Q: What does r2SCAN meta-GGA give for SrGaSn3 intermetallic (space group C2/m, no. 12)?
A: The interband contribution to ε_2 at 3 eV is 16 and the interband contribution to ε_2 at 5 eV is 4.8.

Task: estimate the r2SCAN meta-GGA result for CHf3P2 (space group P-3m1, no. 164).
Answer: interband contribution to ε_2 at 3 eV 12 and interband contribution to ε_2 at 5 eV 9.8

Q: What does r2SCAN meta-GGA give for TiPt2Zn2 intermetallic (space group C2/m, no. 12)?
A: The interband contribution to ε_2 at 3 eV is 18 and the interband contribution to ε_2 at 5 eV is 9.4.

Task: estimate the r2SCAN meta-GGA result for V2MoAl intermetallic (space group P4/mmm, no. 123).
Answer: interband contribution to ε_2 at 3 eV 24 and interband contribution to ε_2 at 5 eV 9.5